Computed values

Within r2SCAN+rVV10, a surface N atom (bonded to 3 Al, and to Hf of the adsorbate; 0.2 Å above the adsorbate-free surface's top heavy atom) beside adsorbed HfCp(NMe2)3 (with a ligand detached from its metal) on clean AlN(10-10) (surface coverage 0.59 nm⁻²) (remark: partly dissociated, with a bond stretched by over 18%; at best metastable, as a reacted form is lower) is found to have a shortest N-Al bond distance of 1.91 Å, a longest N–Al bond of 1.94 Å and a N–Hf(ads) bond length of 2.18 Å.